First-principles data

1. K$_{2}$TiRuO$_{6}$ in Fm$\bar{3}$m, neutral K vacancy, simulation box of 40 atoms: r2SCAN+rVV10 N(E) within ~0.4 eV of E$_{F}$ 0.412 states/eV per atom